According to DD-PBE0 on HSE06 geometries, Pt on Si's site in zinc-blende SiGe [F-43m] (an ordered alloy, charge +1, spin 1/2, about C3v symmetry, nucleus: Ge with 3 Si at 2.39 to 2.42 Å and 1 Pt at 2.43 Å, 2.43 Å from the atom with the most spin, mean of 3 alike) (remark: sensitive to the k-mesh; rough, as it's sensitive to the k-mesh; the isotropic part lacks core polarization) has an a_iso(⁷³Ge) of -2.41 MHz and a ⁷³Ge axial hyperfine parameter b (defined by A∥ = a + 2b) of -1.62 MHz.